{"formula": "monoclinic Al₅NiRu₄", "sg": "#12", "xc": "PET-OMat-S (machine-learned potential)", "volume [Å³ per atom]": 13.3}
{"formula": "AuAg12Sn3", "sg": "Amm2", "case": "Ga substituting for Sn (site 1 of 2), 1 in 6", "xc": "r2SCAN", "density of states within about 0.4 eV of the Fermi level [states/eV per atom]": 0.283}
{"formula": "hexagonal Al₃PtTi₂", "sg": "#194", "case": "(101̄0)-oriented surface, 4.5 Å thick film", "xc": "PBEsol", "density of states within about 0.2 eV of the Fermi level [states/eV per atom]": 1.066, "spin polarisation near the Fermi level [%]": 11.35, "largest spin moment on one atom [μB]": 0.624}
{"formula": "hexagonal Ni₆PdFe", "sg": "#187", "case": "Va_Ni× center (site 1 of 2), 24 atoms per supercell", "xc": "PBEsol", "remark": "doubtful", "net spin moment of the cell [μB]": 20.42}
{"formula": "monoclinic Sn₃Si₄C₃", "sg": "#8", "case": "C_Si× center (next to 4 Si), 30 atoms per supercell", "xc": "PBEsol", "density of states within about 0.4 eV of the Fermi level [states/eV per atom]": 0.262}
{"formula": "hexagonal Ir₃Sr₅O₁₂", "sg": "#189", "case": "Ru_Ir center, substitution level 1/6", "xc": "PBEsol", "remark": "doubtful: the cells may be in different spin or electronic states, so their differences needn't come from the stated change", "substitution energy [eV]": -0.65}
{"formula": "monoclinic In₂TlCsI₄", "sg": "#10", "case": "Va_In× center (site 1 of 2), 32-atom supercell, referenced to the pure elements", "xc": "WC", "remark": "doubtful: it includes the strain energy of another functional's geometry", "defect formation energy [eV]": 0.91}
{"formula": "monoclinic Ga₃InAsSb₃", "sg": "#8", "case": "(010)-oriented surface, 5.5 Å thick film", "xc": "PET-MAD-S 1.6 (machine-learned potential)", "surface energy [J/m²]": 0.24}
{"formula": "monoclinic GaLaTeS", "sg": "#6", "xc": "PBEsol", "calculated band gap [eV]": 1.13}
{"formula": "orthorhombic Cu₃Ni₁₃", "sg": "#38", "xc": "BEEF-vdW", "density of states within about 0.4 eV of the Fermi level [states/eV per atom]": 1.375, "spin polarisation near the Fermi level [%]": -59.41, "largest spin moment on one atom [μB]": 0.582}
{"formula": "tetragonal Al₂Ru", "sg": "#139", "xc": "HSE06", "energy of formation [eV per atom]": -0.88}
{"formula": "orthorhombic BeLi₂Ge", "sg": "#44", "xc": "PBEsol", "bulk modulus [GPa]": 62}